| crystal | system | functional | remark | result |
|---|---|---|---|---|
| InGaZnO₄ (amorphous, 6.9 surface OH per nm²) | F atom (bonded to C; one of 6 alike) of intact adsorbed hexafluoroacetylacetone (enol), 0.86 nm⁻² coverage | PBEsol ΔSCF on r2SCAN+rVV10 geometries | not checked against measurements; one small patch, and a learned potential made the glass; the surface is metastable, as it has a lower form; at best metastable, as a reacted form is lower; a bond of the surface opens | F 1s core-level shift vs. C-bonded F lying 1.35 Å from its non-hydrogen neighbour in gaseous Hhfac -1.33 eV |
| α-cristobalite SiO₂(101) surface with 4.9 single silanol groups per nm² | cell's unreacted O-H bonds (5, held in place) around the step O-H* + SiH2I2 → O-SiH2I* + HI, 1.6 nm² supercell | PBEsol Born charges | not checked against measurements; the product may have lower forms; rough, from few k-points | total IR intensity of their stretching modes after the reaction step (electric field normal to the surface) 35 km/mol |
| Si₄O₅N₂-on-silicon system with (001) substrate orientation | N atom (bonded to 3 Si at 1.71 to 1.72 Å; 3.0 Å into the amorphous Si4O5N2 from the interface) in a stack | PBEsol ΔSCF on HSE06 geometries | atoms' shifts narrowly missed their lab check; one small model of the interface | N 1s CLS vs. mean BE inside a-Si₄O₅N₂ -0.35 eV; initial-state component of the nitrogen 1s chemical shift from the mean peak position inside the amorphous Si₄O₅N₂ -0.28 eV; final-state term of ΔE_B(N 1s) relative to the mean line inside the a-Si₄O₅N₂ -0.07 eV |
| amorphous multicomponent oxide with In, Ga and Zn cations in a mole ratio of 1:2:1 | O atom (bonded to 2 In and 2 Ga at 2.00 to 2.25 Å), no defects, quench #2 | r²SCAN | such values missed their lab check; a learned potential made the glass | C_Q(¹⁷O) 3.27 MHz; asymmetry parameter of the nuclear quadrupole interaction 0.26 |